Simulation summary

rhombohedral Cs₂LiAl₃F₁₂ (space group R3̄m, no. 166) was studied in r²SCAN, where its r2SCAN high-frequency relative permittivity equals 2.07. wurtz-stannite Cu₂ZnSiS₄ was studied in r²SCAN, where its r2SCAN high-frequency relative permittivity equals 6.57. Within r²SCAN, tetragonal BeSnSb₂ (space group I4̄2d, no. 122) is found to have a r2SCAN high-frequency relative permittivity of 13.98. monoclinic BiInO₄ (space group P2/c, no. 13) was studied in r²SCAN, where its r2SCAN high-frequency relative permittivity equals 6.59. marshite (CuI) was studied in r²SCAN, where its r2SCAN high-frequency relative permittivity equals 5.75. As measured, it has an electronic permittivity of 5.5 (optical dielectric constant). Within r²SCAN, triclinic Na₂Sr₂Si₅O₁₃ (space group P1̄, no. 2) is found to have a r2SCAN high-frequency relative permittivity of 2.50. Within r²SCAN, monoclinic Ca₂HfO₄ (space group C2/m, no. 12) is found to have a r2SCAN high-frequency relative permittivity of 3.38. Within r²SCAN, orthorhombic Ba₃AlAs₃ (space group Cmce, no. 64) is found to have a r2SCAN high-frequency relative permittivity of 8.29. monoclinic InSbO₄ (space group P2/c, no. 13) was studied in r²SCAN, where its r2SCAN high-frequency relative permittivity equals 4.18. BaDyCuTe3 (space group Cmcm) was studied in r²SCAN, where its r2SCAN high-frequency relative permittivity equals 8.03. Within r²SCAN, orthorhombic CuZn₃InS₅ (space group C222₁, no. 20) is found to have a r2SCAN high-frequency relative permittivity of 6.28. Within r²SCAN, orthorhombic CdAlSbSe (space group I2₁2₁2₁, no. 24) is found to have a r2SCAN high-frequency relative permittivity of 8.41.